Simulation summary

HfZrO4 (P-1), Er replacing Zr (Er_Zr), ordered phase of the alloy by DFT-HSE06 (remark: the host's gap may be too narrow; not checked against measurements; 4f levels left out) → (+/-) CTL above the VBM 0.87 eV, (+/-) CTL below the CBM 4.58 eV
gaseous GaMe2(SH), name: dimethyl(sulfanyl)gallium by binary-encounter-Bethe (BEB) theory on Hartree-Fock orbitals with an ωB97M-V threshold (remark: not checked against measurements) → total ionization cross section at an incident electron energy of 10 eV 0.0850 Å², total ionization cross section at an incident electron energy of 12 eV 0.775 Å², total ionization cross section at an incident electron energy of 15 eV 2.08 Å², total ionization cross section at an incident electron energy of 20 eV 5.22 Å², total ionization cross section at an incident electron energy of 30 eV 9.21 Å², total ionization cross section at an incident electron energy of 50 eV 12.3 Å²
gaseous PhNO2, name: nitrobenzene by ωB97X-D3(BJ) → E_ZPE 2.851 eV
P63mc phase of ZnO incorporating 1.2×10²¹ I atoms per cm³ in place of 2.78% of its O atoms, periodically doped with neutral impurities, r2SCAN cell parameters from before doping, excluding SOC by HSE06 on r2SCAN geometries (remark: this method missed its lab check) → computed doped-minus-undoped band gap difference using the host-like band edges -0.151 eV
gaseous Zr(CH2Ph)Cl3, name: (benzyl)trichlorozirconium by ωB97M-V without VV10//ωB97X-D3(BJ) (remark: not checked against measurements) → mean static electronic polarisability 24.2 Å³
interstitial Mg in a-Si:H with 10 at.% H, charge +1, Fermi level at the gap centre, ⟨lowest-energy site⟩ averaged over the simulation cells by PBEsol on r2SCAN geometries (remark: not checked against measurements; a learned potential made the glass; charge or spin leaves the guest in some cells; the glass settled further in some cells; this method may prefer other sites) → dissolution energy relative to bulk Mg 0.19 eV, solution energy with a gas-phase Mg atom as reference -1.53 eV
clean Si0.75Ge0.25(001) surface with (2×1) periodicity, reaction SiH4(g) → SiH3* + H* (dissociative adsorption) at the two atoms of one dimer (bare Si and bare Si), lateral cell area of 2.41 nm² by transition-state theory on HSE06-D3(BJ)//r2SCAN+rVV10 (remark: r2SCAN+rVV10 missed its lab check on barriers; one random arrangement of the alloy) → lg(r/s⁻¹) per free surface site, gas → TS, 1 Torr, 400 °C 3.8, lg(r/s⁻¹) per free surface site, gas → TS, 1 Torr, 600 °C 3.6, lg(r/s⁻¹) per free surface site, gas → TS, 1 Torr, 800 °C 3.6, lg(r/s⁻¹) per free surface site, gas → TS, 1 Torr, 1000 °C 3.6, log10(k/s⁻¹) from the adsorbed state at 400 °C 9.6, log10(k/s⁻¹) from the adsorbed state at 600 °C 10.2
GaAs (F-43m), ordered alloy with C substituting for 1 of 8 As atoms, electrically neutral F-43m cell of Ga8As7C, tensile test along [111], fully relaxed apart from the imposed strain by HSE06 on r2SCAN geometries (remark: on a coarse k-mesh that may miss the band edges) → energy gap Eg at the strain where the r2SCAN stress is largest (top of the filled states to bottom of the empty states, vanishing if the solute adds free electrons or holes) 0.00 eV